Formula, Space group, System, Method, Remark, Result
"MeSO3H adsorbed on hydroxylated α-Al2O3(0001), with 15.3 bridging OH per nm²", -, "coverage 0.73 per nm², reacted: split into CH3SO3 (unbound) and H (on O), 1 O-H bond opened", rev-vdW-DF2//r2SCAN+rVV10, not checked against measurements; other products may be lower, reactive adsorption energy from the gas (negative if exothermic) -1.42 eV
beta-silicon nitride, -, "Zn on the Si site (Zn_Si), total spin moment of 1 μB in the -1 charge state and 0 μB in the -2 charge state", DFT-HSE06, such energies were too low in their lab check, vertical emission energy if radiative (electron capture at charge -1) 3.41 eV; vertical photoionization energy (electron release from charge -2) 5.02 eV; vertical emission energy if radiative (hole capture at charge -2) 0.75 eV; vertical photoionization energy (hole release from charge -1) 2.36 eV
"fluorinated wurtzite ZnO(10-10), with 11.9 F per nm²", -, "surface F atom (bonded to 3 Zn; 3.2 Å below the adsorbate-free surface's top heavy atom) beside reacted HCOOH (split into CHO2 (on Zn) and H (on O)), coverage = 0.75/nm2", HSE06 ΔSCF on r2SCAN+rVV10 geometries, "its lab check passed, but had no case like this; the surface is metastable, as it has a lower form; other products may be lower", "core-level F 1s binding energy (from the vacuum level of the adsorbate-free surface, calibrated to one measured line) 691.37 eV"
a-InGaZnO4 obtained at a quenching rate of 270 K ps⁻¹, -, "In atom (bonded to 6 O; 2.69 Å from the defect) at interstitial H (charge -1; as a hydroxyl; nearest metals Zn at 2.5 Å, In at 2.7 Å, Ga at 2.9 Å, In at 3.0 Å and In at 3.0 Å)", DFT-r2SCAN, "such values missed their lab check, which had only other elements; a learned potential made the glass; it may ionize in a larger cell; metals trap two of the electrons, and in HSE06 such forms are almost never as stable as charge +1", quadrupole coupling C_Q of ¹¹⁵In 98 MHz; field-gradient asymmetry η 0.48
excess nitrogen atom in a-Ti37Al27C36, -, "in one cell, at the highest saddle of the easiest endless path, with nearby atoms Al 1.81, Al 1.85, Al 1.93, Ti 2.41 Å away", DFT-r2SCAN, a learned potential made the glass, imaginary vibrational frequency of N in the fixed host (lowest of three modes) 207 cm⁻¹; vibrational frequency of N in the fixed host (middle of three modes) 452 cm⁻¹; vibrational frequency of N in the fixed host (highest of three modes) 790 cm⁻¹
clean TiN(100) surface, -, "inhibitor layer of butyltrihydroxysilane (bound by Si(nBu)(OH)3 → SiC4H11O3* + ½ H2), lateral cell area: 1.78 nm²", optB88-vdW//r2SCAN+rVV10, r2SCAN+rVV10 missed its lab check on layers' densities and losses; its electronic state is in doubt, saturation coverage (until sites run out or further molecules gain over 1.6 eV less than the first) 5.6 molecules per nm²
clean Si(100)-p(2×2) with buckled dimers, -, "surface Si atom (bonded to 3 Si, and to O of the adsorbate; 0.5 Å below the adsorbate-free surface's top heavy atom) beside intact adsorbed MeOH, coverage = 0.85/nm2", r2SCAN on r2SCAN+rVV10 geometries, -, "Bader charge of Si (ground state) 0.13 e; Bader charge of Si (with the core hole, counting its charge) -0.58 e"
SiH2I2 adsorbed on the Mo(110)(2×1)-O surface with O in threefold hollows at 1/2 ML, -, "coverage 0.89 per nm², reacted: split into SiH2 (on O) and 2 × I (on Mo), 2 I-Si bonds opened", r2SCAN+rVV10, not checked against measurements; other products may be lower, reactive adsorption energy from the gas (negative if exothermic) -3.15 eV
amorphous HfO2 with 6.7 OH per nm², -, "reaction O-H* + Hf(NMe2)4 → O-Hf(NMe2)3* + HNMe2 (Hf(NMe2)4 = tetrakis(dimethylamido)hafnium) at a full inhibitor layer of bis(dimethylamino)dimethylsilane (bound by SiMe2(NMe2)2 + H* → SiC4H12N* + C2H7N; 1.7 per nm²), 1.19 nm² cell, gas at 10 Pa", transition-state theory on optB88-vdW//r2SCAN+rVV10, "not checked against measurements; from a constrained structure, not a true saddle; includes a rearrangement of the surface; one patch of a glass that a learned potential made; the top may be a constrained point on the way into the layer; with estimated vibrations", Arrhenius activation energy of the reaction from the adsorbed state (250 °C) 1.26 eV; log10 of the rate constant of the reaction from the adsorbed state in s⁻¹ (250 °C) -4.6; log10 of the reverse rate constant in s⁻¹ (250 °C) 0.6; log10 of the reaction probability per collision (250 °C) -13.6
N2H4 on F-precovered Ir(111) (13.6 F/nm²), -, simulation cell of 1.03 nm² in the surface plane, rev-vdW-DF2, this method missed its lab check on clean surfaces, adsorption energy (negative if bound) -4.53 eV; change in adsorption energy from the clean surface (positive if weaker) -2.81 eV
TiI3(ads) on Ti5Si3(0001) with Si/Ti termination, -, -, optB88-vdW//rev-vdW-DF2, the same calculation in rev-vdW-DF2 missed its lab check on binding energies, harmonic free energy of adsorption at 10 Pa (200 °C) -3.39 eV; harmonic free energy of adsorption at 10 Pa (300 °C) -3.10 eV; harmonic free energy of adsorption at 10 Pa (400 °C) -2.82 eV
Σ3(11-1)/(-1-15)[1-10] asymmetric tilt GB in bcc Nb, -, -, r2SCAN + Landauer transport, this method missed its lab check; may not be converged, specific resistance 0.450 fΩ m²; mean electron reflection probability (incident from the (11-1) grain) 45.6 %; mean electron reflection probability (incident from the (-1-15) grain) 46.7 %; Landauer conductance per area 1.024 ×10¹⁵ S/m²
"the asymmetric 49.1° tilt grain boundary about [111], (0 1 -1)/(-4 5 -1) in fcc Cu", -, -, r2SCAN + Landauer transport, this method missed its lab check; a form of nearly equal energy has another resistance, specific resistance 0.197 fΩ m²; mean electron reflection probability (incident from the (0 1 -1) grain) 19.0 %; mean electron reflection probability (incident from the (-4 5 -1) grain) 18.4 %; Landauer conductance per area 0.9496 ×10¹⁵ S/m²
an O vacancy in amorphous In-Ga oxide (In:Ga = 1:2), -, "Fermi level at the conduction band minimum, against ½O2", DFT-r2SCAN, a learned potential made the glass; not checked against measurements, standard deviation over samples of the lowest formation energy plus long-range migration barrier (charge +2) 0.29 eV
non-crystalline In–Ga–Zn oxide with [In]:[Ga]:[Zn] = 2:2:1, -, "Ga atom (neighbours O at 1.85, 1.86, 1.86 and 1.90 Å; nearest metal In at 2.82 Å; 2.33 Å from the defect) at interstitial H (charge 0; as H on metal; nearest metals In at 2.3 Å, Ga at 2.3 Å, In at 2.4 Å, Ga at 2.4 Å and Ga at 2.9 Å)", DFT-r2SCAN, a learned potential made the glass; this form is never the stable one in HSE06, net s spin on the atom (in its PAW sphere) -0.004 electrons; net p spin on the atom (in its PAW sphere) -0.005 electrons; net d spin on the atom (in its PAW sphere) 0.002 electrons
wurtzite cadmium sulfide, -, O on the S site (O_S), DFT-HSE06, -, only stable charge 0.00 e
substitutional Sc on the Al site with a paired N vacancy at the 180° domain boundary on the (21-30) plane in wurtzite AlN, -, "IDB* structure, kink-kink separation 2.5 cells, kink-mediated wall motion using the existing kinks, charge q = +1, defect at (0.333, 0.667, 0) + (-0.333, 0.333, 0) in nonpolar-parent fractional coordinates, areal density 1/(82 Å²) on the wall", LDA on r2SCAN+rVV10 geometries, "not checked against measurements; uncorrected for its images' field, which can attract the wall", highest overall climb for the wall to pass the defect (easier direction) 1.337 eV; highest overall climb for the wall to pass the defect (harder direction) 1.357 eV
diamond-cubic Ge, Fd-3m, "Ga on Ge's site next to interstitial H, at the measured lattice, charge 0", DFT-r2SCAN, -, Bader charge of Ge (mean over 2 atoms 4.4 Å from the defect's centre) -0.01 e
SiO2 on Si(110) (model 2), -, O atom (bonded to 3 Si at 1.77 to 1.91 Å; 1.8 Å from the defect's centre; 3.1 Å into the amorphous SiO2 from the interface) at a Si dangling bond (backed by three O) (charge +1; 3.2 Å into the amorphous SiO2 from the interface) in a stack, DFT-HSE06, one small model of the interface, intrinsic-atomic-orbital (IAO) charge of O (ground state) -0.84 e
amorphous SiO2 surface with an OH density of 4.1 nm⁻², -, "reaction [C2H5O]* + MoO2Cl2 → Cl* + [C2H5O]MoO2Cl at a full inhibitor layer of ethanol (bound by EtOH + OH* → C2H5O* + H2O; 3.4 per nm²), less one molecule per cell,, A = 1.45 nm², P = 10 Pa", transition-state theory on ωB97M-V//r2SCAN+rVV10, not checked against measurements; one patch of a glass that a learned potential made; the slab has a lower form; with estimated vibrations, log10 of the rate constant of the reaction from the adsorbed state in s⁻¹ (400 °C) 4.4
CoI(ads) on CoAl(110) with Al/Co termination, -, -, rev-vdW-DF2, this method missed its lab check; the program warned about an electronic state, "formation energy (against Co(s), HI(g) and H2(g)) -0.95 eV"
"AlN(0001) with a mixed 3:1 NH2:NH3 termination, one group on every top Al atom", -, "reaction N-H* + Ru(chd)(CO)3 → N-Ru(CO)3(chd·H)* (with further changes of bonds; Ru(chd)(CO)3 = tricarbonyl(1,3-cyclohexadiene)ruthenium), A = 1.00 nm², P = 10 Pa", transition-state theory on optB88-vdW//r2SCAN+rVV10, r2SCAN+rVV10 missed its lab check on sticking probabilities; the polar slab has an unscreened field; with estimated vibrations, log10 of the rate constant of the reaction from the adsorbed state in s⁻¹ (250 °C) -10.5
interstitial H defect in the near-interface region of an Al2O3/4H-SiC(0001) stack, -, "3.7 Å into the amorphous Al2O3 from interface 1, the Si face, (0001), of 4H-SiC against Al2O3, bonded to 1 O at charge +1, bonded to 2 Al at charge -1", DFT-r2SCAN, one site in one model; shallow levels aren't counted; its depth differs with its charge, stable charge with the Fermi level at the VBM of 4H-SiC 1 e; stable charge with the Fermi level at the CBM of 4H-SiC -1 e
gas-phase reaction Al(N(CH3)2)2(iPr-amd) → Al(N(CH3)2)(iPr-amd) + N(CH3)2, -, "iPr-amd: N,N'-diisopropylacetamidinate", PBE0-D3(BJ), not checked against measurements, reaction enthalpy at 298 K 375.2 kJ/mol; reaction entropy at 298 K and 1 bar 200 J/(mol K)
monoclinic ZrO2, P21/c, "Na migration by the interstitial mechanism, path: the lowest for long-range travel within one plane, charge +1", DFT-PBEsol, not checked against measurements, migration barrier 2.32 eV
Ru(0001) with a quarter monolayer of atomic oxygen adsorbed at hcp hollows in a (2×2) arrangement, -, "surface Ru atom (bonded to 9 Ru, and to Cl of the adsorbate; 1.2 Å below the adsorbate-free surface's top heavy atom) beside intact adsorbed MoOCl4, coverage = 0.99/nm2", r2SCAN on r2SCAN+rVV10 geometries, "at best metastable, as a reacted form is lower", "Bader charge of Ru (ground state) 0.13 e; Bader charge of Ru (with the core hole, counting its charge) -0.17 e"
OSG network (SiCOH) of composition Si30C10O55H30 with a third as many CH3 groups as silicon atoms, -, "one HCl molecule, guest in the most stable position of one cell, its centre 2.85 Å from the nearest atom of the empty glass, nearest guest–host pair H–O at 1.98 Å", r2SCAN+rVV10, not checked against measurements; the glass is a bond-switching model, "solution energy (from the free gas, negative if bound) -0.43 eV; zero-point correction to the solution energy 0.04 eV"
Ga2O3 (amorphous), -, "O atom (bonded to 4 Ga; 3.28 Å from the defect) at an O vacancy (charge +2; the missing O was bonded to 4 Ga; nearest metals Ga at 2.1 Å, Ga at 2.2 Å, Ga at 2.3 Å, Ga at 2.4 Å and Ga at 3.3 Å)", DFT-r2SCAN, "not checked against measurements; a learned potential made the glass; without the cell's charged background, about 0.2 eV higher per unit of positive charge; with the core hole its sign may differ", initial-state O 1s binding-energy shift (relative to its element's mean in the defect-free film) 0.37 eV; initial-state O 1s binding-energy shift (relative to the same atom without the defect) 0.06 eV
SiHI* → SiI* + H* on the Ni/Si-terminated NiSi(010) surface (lattice parameters b < a < c), -, -, RPBE//rev-vdW-DF2, -, activation barrier from the adsorbed reactant 0.23 eV
"aqueous conversion of [Ga(S2O3)(H2O)5]⁺ (octahedral, singlet, ligand bound by 1 S) to [Ga(S2O3)(H2O)4]⁺ (octahedral, singlet, ligand bound by 1 S and 1 sulfuryl O)", -, "balanced by liquid water; ligand, in any protonation state: thiosulfate", PBE0-D3(BJ)/SMD//B3LYP-D4 with no outer waters, not checked against measurements, standard Gibbs energy change at 25 °C 9.6 kJ/mol
Ge–H bond oxidation by peracetic acid (PAA) in water for the Ge(SiH3)3-H cluster model of SiGe, -, "one-step oxidation pathway at c_etchant = 1 M, model with 3 additional explicit H₂O", ωB97M-V/SMD//B3LYP-D4, "this method missed its lab check; B3LYP-D4 and ωB97M-V disagree, so the saddle may be misplaced; probably too high, as this functional overestimates saddles with a long O-O bond; ωB97M-V's barriers for Ge and SiGe are far above those from measured etch rates", gas-phase electronic part of the Gibbs energy barrier at 25 °C 94.5 kJ/mol; continuum solvation part of the Gibbs energy barrier at 25 °C -14.8 kJ/mol; zero-point part of the Gibbs energy barrier at 25 °C -3.5 kJ/mol; thermal enthalpy part of the Gibbs energy barrier at 25 °C 2.7 kJ/mol; entropic (-TΔS) part of the Gibbs energy barrier at 25 °C 48.1 kJ/mol
polar orthorhombic (Pca21) ZrO2 with Sr on 6.25% of the cation sites and compensating vacancies on 3.12% of the O sites, -, "(001) film at -2% biaxial strain, one quasi-random Zr30Sr2O62 cell, single domain, axis 1 the long one and 3 along the polarization as counted from fluorite", DFT-PBEsol, not checked against measurements; functionals disagree widely, "piezoelectric constant d33,f of a clamped film (along its normal) -2.86 pm/V"